the reaction CF2C(O)CCO* → CFC(O)CCO* + F* on Cu(111) by harmonic transition-state theory on RPBE//rev-vdW-DF2 → lg(k_fwd/s⁻¹) at 200 °C 5.9, lg(k_fwd/s⁻¹) at 300 °C 7.2, lg(k_fwd/s⁻¹) at 400 °C 8.1, log₁₀(k_−1/s⁻¹), reverse step, per site with θ = 1 for each reacting adsorbate, T = 300 °C 6.6
α-quartz SiO2(0001) with 9.7 F per nm², surface F atom (bonded to Si; level with the surface's top heavy atom; one of 7 alike) by r²SCAN on r²SCAN+rVV10 geometries → atoms-in-molecules (AIM) charge on F in the ground state -0.82 e, final-state Bader charge of F, including the core-hole charge 0.02 e
wurtzite AlN (P63mc), Ga on Al's site next to interstitial H, charge +1, atom: Al with 4 N at 1.83 to 2.09 Å and 3 Al at 2.58 to 2.59 Å, 2.0 Å from the defect by HSE06 ΔSCF on r²SCAN geometries (remark: such values missed their lab check, which had only other elements) → Al 2p binding energy shift with respect to the pristine bulk 0.94 eV
self-trapped-hole peroxide state (q = +2) in a-In-Ga-Zn-O with In:Ga:Zn = 2:1:2 by DD-PBE0 (remark: a learned potential made the glass; not checked against measurements, and a related check on crystals missed) → s.d. of the (+2/0) transition energy level across sites at the valence band maximum (VBM) 0.27 eV, site-to-site spread (1σ) in the +2/0 transition level above Ev for sites at the top of the valence band 0.29 eV
outward diffusion of N at the Si-terminated IrSi(011) surface, axes b < a < c, 1.3 N atoms/nm², from its most stable site 2.15 to 4.3 Å deep to that up to 2.15 Å deep by BEEF-vdW on rescaled rev-vdW-DF2 geometries (remark: not checked against measurements; a whole plane shifted sideways, so it may depend on the slab's size) → overall barrier height excluding zero-point energy 1.23 eV
gas-phase ion-pair formation e⁻ + ZrCl4(OMe2) → ZrCl4⁻ + Me2O⁺ + e⁻ by B2GP-PLYP-D3(BJ)//ωB97X-D3(BJ) (remark: not checked against measurements) → thermochemical threshold at 0 K 9.10 eV
a stack of amorphous Al2O3 on amorphous InGaZn4O7, interface 1 by TASK (remark: one small model of the interface; the same calculation in HSE06 missed its lab check) → valence band offset, VBM of amorphous InGaZn4O7 minus VBM of amorphous Al2O3 -0.02 eV, CB offset for electrons in a-InGaZn4O7 at the a-Al2O3 barrier, EC(a-Al2O3) − EC(a-InGaZn4O7) 3.89 eV
gallium dangling bond back-bonded to three nitrogen atoms near the interface of SiO2 on polar GaN faces, 0.7 Å into the GaN from interface 1, the Ga face, (0001), of GaN against SiO2, total charge 0, reaction: Ga• + H2O → Ga-OH + H by r²SCAN + harmonic transition-state theory (remark: one path at one site in one model; the released atom ends up bonded, not free; may include a change elsewhere in the stack; only H's modes are counted; no tunnelling; not checked against measurements) → ratio of forward rate constants for H and D, kf(H)/kf(D), at 125 °C 7.7, ratio of forward rate constants for H and D, kf(H)/kf(D), at 400 °C 3.2